Calculations on heavily doped GaSb (F-43m) with 3.12% substitution of Ga by Ge ([Ge] = 5.5×10²⁰ cm⁻³) (ordered neutral dopants, r2SCAN+rVV10 lattice parameters of the pristine host, spin-orbit coupling neglected) with LAK on r²SCAN geometries (remark: the same calculation in HSE06 missed its lab check; the sampled k-points may miss some valleys) yield a blue shift of the absorption edge of the undoped host at the same electron concentration in jellium of 0.494 eV, an optical effective mass m*_opt of the dopant-free host with as many extra electrons and a uniform neutralizing background of 0.178 m_0 and an unscreened plasma energy Ep of the undoped host with an equal conduction-electron density on a uniform positive background of 2.06 eV.
With LAK on r²SCAN geometries, we obtain for ZnTe (space group F-43m) doped with Cu to 1.1×10²¹ cm⁻³ (6.25% substitution of Zn) (ordered neutral dopants, r2SCAN+rVV10 lattice parameters of the pristine host, spin-orbit coupling neglected) (remark: the same calculation in HSE06 missed its lab check) an optical bandgap increase with EF lowered rigidly in the undoped host bands to give the same hole count of 0.454 eV, a Drude effective mass for an equal density of holes in the rigid bands of the undoped host of 0.548 m_0 and an unscreened plasma energy of the undoped host in the rigid-band approximation at the same hole concentration of 1.67 eV.
With r2SCAN, we obtain for hexagonal InN (P63mc) with S substituting for 6.25% of the N atoms (2.0×10²¹ cm⁻³) (neutral dopants arranged periodically, fixed undoped r2SCAN cell, without spin-orbit interaction) (remark: the same calculation in HSE06 missed its lab check) a Burstein–Moss shift ΔEBM (undoped host, rigid bands, same electron concentration) of 2.332 eV, an optical effective mass m*_opt from rigidly filling the undoped host's conduction band with as many electrons of 0.576 m_0 and an unscreened plasmon energy of the undoped host at matched electron density in the rigid-band approximation (RBA) of 2.19 eV.
Calculations on heavily Si-doped GaAlAs₂ (P-4m2) with 6.25% substitution on the Al sublattice (6.8×10²⁰ cm⁻³) (neutral dopants arranged periodically in an ordered alloy, fixed undoped r2SCAN cell, without spin-orbit interaction) with r2SCAN (remark: the same calculation in HSE06 missed its lab check) yield a Burstein–Moss shift ΔEBM (undoped host, rigid bands, same electron concentration) of 0.374 eV, an optical effective mass m*_opt from rigidly filling the undoped host's conduction band with as many electrons of 0.329 m_0 and an unscreened plasmon energy of the undoped host at matched electron density in the rigid-band approximation (RBA) of 1.69 eV.
With r2SCAN, we obtain for cubic ZnS (F-43m) with Al at 3.12% of the Zn positions and a dopant density of 8.0 × 10²⁰ /cm³ (neutral dopants arranged periodically, fixed undoped r2SCAN cell, without spin-orbit interaction) (remark: the same calculation in HSE06 missed its lab check; the sampled k-points may miss some valleys) a blue shift of the absorption edge of the undoped host at the same electron concentration in jellium of 1.101 eV, an optical effective mass m*_opt of the dopant-free host with as many extra electrons and a uniform neutralizing background of 0.454 m_0 and an unscreened plasma energy Ep of the undoped host with an equal conduction-electron density on a uniform positive background of 1.56 eV.
Calculations on heavily doped CdTe (F-43m) with 6.25% substitution of Te by Cl ([Cl] = 9.0×10²⁰ cm⁻³) (ordered neutral dopants, r2SCAN+rVV10 lattice parameters of the pristine host, spin-orbit coupling neglected) with TASK on r²SCAN geometries (remark: the same calculation in HSE06 missed its lab check; the sampled k-points may miss some valleys) yield a blue shift of the absorption edge of the undoped host at the same electron concentration in jellium of 1.104 eV, an optical effective mass m*_opt of the dopant-free host with as many extra electrons and a uniform neutralizing background of 0.416 m_0 and an unscreened plasma energy Ep of the undoped host with an equal conduction-electron density on a uniform positive background of 1.73 eV.
Calculations on heavily doped InSb (F-43m) with 6.25% substitution of In by Cd ([Cd] = 9.0×10²⁰ cm⁻³) (ordered neutral dopants, r2SCAN+rVV10 lattice parameters of the pristine host, spin-orbit coupling neglected) with HSE06 on r²SCAN geometries (remark: this method missed its lab check) yield a blue shift of the absorption edge of 0.606 eV, a m*_opt (holes) of 0.392 m_0 and an unscreened plasma frequency of 1.78 eV.
Calculations on heavily doped GaSb (F-43m) with 3.12% substitution of Sb by Te ([Te] = 5.5×10²⁰ cm⁻³) (ordered neutral dopants, r2SCAN+rVV10 lattice parameters of the pristine host, spin-orbit coupling neglected) with r2SCAN (remark: the same calculation in HSE06 missed its lab check; the sampled k-points may miss some valleys) yield a blue shift of the absorption edge of the undoped host at the same electron concentration in jellium of 0.587 eV, an optical effective mass m*_opt of the dopant-free host with as many extra electrons and a uniform neutralizing background of 0.170 m_0 and an unscreened plasma energy Ep of the undoped host with an equal conduction-electron density on a uniform positive background of 2.11 eV.
With LAK on r²SCAN geometries, we obtain for heavily doped GaSb (F-43m) with 3.12% substitution of Sb by Si ([Si] = 5.5×10²⁰ cm⁻³) (ordered neutral dopants, r2SCAN+rVV10 lattice parameters of the pristine host, spin-orbit coupling neglected) (remark: the same calculation in HSE06 missed its lab check) a blue shift of the absorption edge of 0.462 eV, a m*_opt (holes) of 0.328 m_0 and an unscreened plasma frequency of 1.52 eV.
Calculations on Ga-doped wurtzite CdSe (P6₃mc) with Ga on 2.78% of the Cd sites (4.9×10²⁰ cm⁻³) (ordered neutral dopants, r2SCAN+rVV10 lattice parameters of the pristine host, spin-orbit coupling neglected) with HSE06 on r²SCAN geometries (remark: this method missed its lab check) yield a Burstein–Moss shift ΔEBM (undoped host, rigid bands, same electron concentration) of 1.262 eV, an optical effective mass m*_opt from rigidly filling the undoped host's conduction band with as many electrons of 0.315 m_0 and an unscreened plasmon energy of the undoped host at matched electron density in the rigid-band approximation (RBA) of 1.46 eV.
With TASK on r²SCAN geometries, we obtain for vanadium-doped germanium (Fd-3m) with a substitutional dopant concentration of 3.4×10²⁰ cm⁻³ (0.781 at.%) (neutral dopants in a periodic supercell, undoped r2SCAN lattice parameters, without SOC, CBM taken at L) (remark: the same calculation in HSE06 missed its lab check) an optical bandgap increase with EF lowered rigidly in the undoped host bands to give the same hole count of 0.450 eV, a Drude effective mass for an equal density of holes in the rigid bands of the undoped host of 0.249 m_0 and an unscreened plasma energy of the undoped host in the rigid-band approximation at the same hole concentration of 1.38 eV.
With HSE06 on r²SCAN geometries, we obtain for ZnSe (space group F-43m) doped with As to 1.4×10²¹ cm⁻³ (6.25% substitution of Se) (neutral dopants arranged periodically, fixed undoped r2SCAN cell, without spin-orbit interaction) (remark: this method missed its lab check) a blue shift of the absorption edge of 0.189 eV.